DFT results

Task: estimate the rev-vdW-DF2 result for SiH2CH3 adsorbed on Ru/Si-terminated CsCl-type RuSi(110) precovered with 16.5 Ru per nm² (in-plane cell area 0.97 nm²) (remark: the program warned about an electronic state).
Answer: d(Si_ads–Ru_surf), shortest 2.37 Å, d(H_ads–Ru_surf), shortest 1.68 Å, C–H bond length in the adsorbate 1.10 Å, C–Si bond length in the adsorbate 1.88 Å and d_max(Si-H) within the adsorbate 1.80 Å